{"compound": "SiO2 on Si(001) under 1.5% biaxial compression", "system": "Si atom (bonded to 1 H at 1.70 Å and 4 Si at 2.32 to 2.46 Å; bonded to the added H; 7.9 Å into the Si from the interface) at interstitial H (charge -1; 9.0 Å into the Si from the interface) in a stack", "method": "PBEsol ΔSCF on HSE06 geometries", "remark": "atoms' shifts narrowly missed their lab check; one small model of the interface; the frozen core made Si's shifts 12% too large in test molecules", "ΔBE(Si 2p) vs. the interior mean of defect-free Si [eV]": -0.41, "initial-state component of the Si 2p binding-energy shift, referenced to the average peak position inside the pristine silicon [eV]": -0.43, "Si 2p XPS shift, screening part (ref. average peak position inside defect-free silicon) [eV]": 0.02}